Simulation summary

ordered InP₀.₈As₀.₂ in I-4m2 by PBEsol → bulk modulus B_0 64 GPa
Pt₄MoHf in Pmmm by PBEsol → bulk modulus B_0 262 GPa
AuCu₃Ba₄ in P-6m2 by HSE06 → bulk modulus B_0 17 GPa
Ti₃W₆Al₂Ta in Imm2 by EAM (force field) (remark: doubtful: it relaxed to a cell whose proportions differ from the given one's by over 8%) → bulk modulus B_0 204 GPa
SnV₃C₂ in P6₃/mmc by PBEsol → bulk modulus B_0 198 GPa
WVAl in P3m1 by MACE-MPA-0 (machine-learned potential) → bulk modulus B_0 218 GPa
Zn₃NiIr₂Ti₃ in P-62m by PBEsol → bulk modulus B_0 176 GPa
AuMoZr₂ in Fm-3m by PBEsol → bulk modulus B_0 163 GPa
AlInZnO₄ in Imma by PET-MAD-S 1.6 (machine-learned potential) → bulk modulus B_0 173 GPa
CuPdPtHf in I-4m2 by PBEsol → bulk modulus B_0 205 GPa
Au₃La₃SbP₂H₃ in R3 by PET-OMAD-S (machine-learned potential) → bulk modulus B_0 81 GPa
Al₂Ga₂P₃Sb in R3m by PBEsol → bulk modulus B_0 72 GPa
BaSrY2Se6 in Cm by MACE-MPA-0+D3(BJ) (machine-learned potential) (remark: doubtful: it relaxed to a cell whose proportions differ from the given one's by over 8%) → bulk modulus B_0 35 GPa
CdPb₅Se₃Te₃ in P3m1 by PET-MAD-S 1.6 (machine-learned potential) → bulk modulus B_0 45 GPa
Na2In2SiGe3O12 in P1 by PBEsol → bulk modulus B_0 85 GPa
Ag₂CaGe in R-3m by HSE06 → bulk modulus B_0 43 GPa